{"formula": "AlB2N3", "sg": "R32", "xc": "rVV10", "formation enthalpy [eV/atom]": -0.9}
{"formula": "Hf2CSi", "sg": "Imm2", "xc": "PBEsol", "formation enthalpy [eV/atom]": -0.4}
{"formula": "ZrNbCN", "sg": "R3m", "case": "+2% uniaxial strain along [11-20]", "xc": "PBEsol", "computed bandgap energy [eV]": 0.0}
{"formula": "hexagonal TiMoCS", "sg": "P-6m2, No. 187", "xc": "MACE-MPA-0 (machine-learned potential)", "volume [Å³ per atom]": 13}
{"formula": "trigonal BaAlSiH", "sg": "P3m1, No. 156", "case": "biaxially strained by +2% in the (10-10) plane", "xc": "PBE", "strain energy Es [meV atom⁻¹]": 4.706, "mean in-plane normal stress in the tension-positive convention [GPa]": 1.861}
{"formula": "PtNi3SiGe3", "sg": "Pm", "xc": "vdW-DF2", "electronic density of states near the Fermi level (within about 0.2 eV) [states/eV per atom]": 0.426}
{"formula": "tetragonal FePdCo2", "sg": "I4/mmm, No. 139", "case": "biaxially strained by -1.2% in the (001) plane", "xc": "PBEsol", "magnetic moment per atom [μ_B/atom]": 1.6}
{"formula": "monoclinic Mg2InVO6", "sg": "Cc, No. 9", "case": "biaxially strained by +3% in the (001) plane", "xc": "r2SCAN", "computed bandgap energy [eV]": 2.1}
{"formula": "InSe (indium monoselenide)", "case": "freestanding sheet", "xc": "revPBE", "computed Eg^dir [eV]": 1.847}
{"formula": "rhombohedral Hf2Zr2TiO10", "sg": "R-3m, No. 166", "xc": "PBEsol", "formation enthalpy [eV/atom]": -3.4}
{"formula": "orthorhombic BaPbZr2O6", "sg": "Pmm2, No. 25", "xc": "mBJ", "remark": "doubtful", "CBM effective mass [mₑ]": 0.80}
{"formula": "BiSBr (bismuth sulfobromide)", "case": "freestanding sheet", "xc": "HSE06", "valence band maximum below the vacuum level [eV]": 7.3}
{"formula": "NbZrTi2Si4", "sg": "Pmmm", "xc": "PET-OMAD-S (machine-learned potential)", "volume [Å³ per atom]": 15}
{"formula": "orthorhombic CsSrBr3 (cesium strontium bromide)", "sg": "Pnma, No. 62", "case": "-0.75% [010] uniaxial strain", "xc": "PBEsol", "a [angstrom]": 8.415, "unit-cell parameter b [angstrom]": 11.57, "unit cell dimension c [angstrom]": 8.106, "D_calc [g/cm^3]": 3.875, "mean nearest-neighbor separation [angstrom]": 3.112, "shortest Br nearest-neighbour distance [angstrom]": 2.980}
{"formula": "tetragonal Ir4NiSi10", "sg": "I4/m, No. 87", "xc": "rSCAN", "electronic density of states near the Fermi level (within about 0.4 eV) [states/eV per atom]": 0.278}
{"formula": "tetragonal BaAl2Te4", "sg": "I422, No. 97", "xc": "rev-vdW-DF2", "incompressibility [GPa]": 26}
{"formula": "rhombohedral NbW", "sg": "R-3m, No. 166", "xc": "r2SCAN", "electronic density of states near the Fermi level (within about 0.2 eV) [states/eV per atom]": 1.042}
{"formula": "simple cubic bismuth", "xc": "r2SCAN", "electronic density of states near the Fermi level (within about 0.2 eV) [states/eV per atom]": 0.535}
{"formula": "rhombohedral Li4Ag2ZnGe", "sg": "R3m, No. 160", "case": "+1.5% [0001] uniaxial strain", "xc": "PBE", "electronic density of states near the Fermi level (within about 0.2 eV) [states/eV per atom]": 0.265}
{"formula": "rhombohedral PbMgSeTe", "sg": "R3m, No. 160", "case": "at p = 2 GPa", "xc": "PBE", "volume [Å³ per atom]": 27}
{"formula": "orthorhombic MoAg", "sg": "Cmmm, No. 65", "case": "biaxially strained by +2.4% in the (010) plane", "xc": "PBEsol", "a [angstrom]": 3.785, "unit-cell parameter b [angstrom]": 3.627, "unit cell dimension c [angstrom]": 4.622, "D_calc [g/cm^3]": 10.66, "mean nearest-neighbor separation [angstrom]": 2.621, "shortest Ag nearest-neighbour distance [angstrom]": 2.621}
{"formula": "WTeMoO9", "sg": "P-3m1", "case": "P-3m1 order with 100% unlike pairs", "xc": "r2SCAN", "remark": "doubtful: it includes the strain energy of another functional's geometry", "energy relative to the ordered P3m1 structure [meV atom⁻¹]": -0.011}
{"formula": "monoclinic Hf2WTiO8", "sg": "Pm, No. 6", "case": "biaxially strained by -0.8% in the (001) plane", "xc": "PBEsol", "computed bandgap energy [eV]": 0.0}
{"formula": "orthorhombic Ti2VWSi8", "sg": "C222, No. 21", "case": "biaxially strained by -2% in the (001) plane", "xc": "PBE", "electronic density of states near the Fermi level (within about 0.4 eV) [states/eV per atom]": 0.363, "strain energy Es [meV atom⁻¹]": 14.91, "mean in-plane normal stress in the tension-positive convention [GPa]": -8.871}
{"formula": "SnSi5C6", "sg": "P3m1", "xc": "PBEsol", "incompressibility [GPa]": 201}
{"formula": "trigonal Mo2Ni", "sg": "P-3m1, No. 164", "case": "lattice parameters set to Ru2Ni values", "xc": "LDA", "electronic density of states near the Fermi level (within about 0.2 eV) [states/eV per atom]": 0.926, "Fermi velocity averaged over the Fermi surface [10⁵ m/s]": 4.110}
{"formula": "hexagonal Li2InSn", "sg": "P6_3/mmc, No. 194", "case": "at p = 2 GPa", "xc": "r2SCAN", "volume [Å³ per atom]": 22}
{"formula": "trigonal In3N2As", "sg": "P3m1, No. 156", "xc": "PBEsol", "computed bandgap energy [eV]": 0.0}
{"formula": "Pt3CuAl4", "sg": "R3", "xc": "EAM (force field)", "elastic modulus C11 [GPa]": 142.5, "elastic modulus C12 [GPa]": 146.2, "elastic modulus C13 [GPa]": 115.0, "elastic modulus C33 [GPa]": 157.6, "elastic modulus C44 [GPa]": -2.37}
{"formula": "monoclinic HfPtSe4", "sg": "P2/m, No. 10", "xc": "PBE+D3(BJ)", "shear modulus (VRH average) [GPa]": 22.21, "Young's modulus E in the Hill approximation [GPa]": 55.93}
{"formula": "trigonal TiMoC", "sg": "P3m1, No. 156", "xc": "PET-OMat-S (machine-learned potential)", "remark": "without LO-TO splitting", "top zone-centre optical mode [cm⁻¹]": 680}
{"formula": "tetragonal Cd2STe", "sg": "P4/mmm, No. 123", "xc": "PBE", "electronic density of states near the Fermi level (within about 0.2 eV) [states/eV per atom]": 0.199, "Fermi velocity averaged over the Fermi surface [10⁵ m/s]": 5.511}